Calculated properties

The (103) surface of HoNi2Si2 (I4/mmm) was studied in RPBE, where its C adsorption energy (RPBE) equals 3.11 eV, its O adsorption energy (RPBE) equals -1.75 eV and its RPBE adsorption energy of C relative to that of O equals 4.86 eV. a tetragonal intermetallic PdAuZnGa(100) slab (P4/nmm) was studied in RPBE, where its C adsorption energy (RPBE) equals 3.68 eV. Within RPBE, a hexagonal Ni₂Sb₂Te(0001) slab (P6₃mc) is found to have a C adsorption energy (RPBE) of 3.93 eV, a CH₃ adsorption energy using the revised PBE functional of Hammer, Hansen and Nørskov of 1.02 eV and a RPBE-calculated ΔE_ads(C) − ΔE_ads(CH₃) of 2.91 eV. an orthorhombic intermetallic AcNi₂Al₃(110) slab (Cmcm) was studied in RPBE, where its C adsorption energy (RPBE) equals 1.99 eV.